First-principles data

r²SCAN predicts that the Oᵢ–Oᵢ center in beta-Si₃N₄ in #176 (charge -1, C1 symmetry, atom: the defect's O with the longer distance to its nearest Si, with 2 Si as neighbours) has a bond angle Si-O-Si of 132 degrees.
r²SCAN predicts that the Oᵢ–Se(Si) center in diamond cubic Si (charge +1, Cs symmetry, atom: the defect's O, with 2 Si as neighbours) has a bond angle Si-O-Si of 154 degrees.
r²SCAN predicts that the P(C)–O(C) center in 4H-SiC (4H polytype, charge +1, C1 symmetry, atom: the defect's O, with 2 Si as neighbours) has a bond angle Si-O-Si of 140 degrees.